DFT results

Q: What does r2SCAN on HSE06 geometries give for the O interstitial in 4H-SiC (4H polytype, charge +1, spin 1/2, about Cs symmetry, nucleus: C with 4 Si at 1.87 to 1.90 Å, 3.01 Å from the atom with the most spin, mean of 2 alike) (remark: in a test radical the isotropic part was over 25% off the all-electron value)?
A: The isotropic ¹³C hyperfine coupling constant is 17.1 MHz and the dipolar part of the ¹³C hyperfine interaction, (A∥ − A_iso)/2 is 2.91 MHz.

Q: What does PBE0-D3(BJ) give for gaseous Zr(CF3)(OMe)3?
A: The permanent dipole moment is 5.26 D, the HOMO energy level is -7.62 eV, the calculated HOMO/LUMO gap, ΔEH-L is 7.07 eV, the zero-point vibrational energy (ZPVE) is 360.2 kJ/mol, the standard molar entropy S°_m(298 K) is 554 J/(mol K) and the strongest infrared absorption peak, harmonic wavenumber is 1202 1/cm.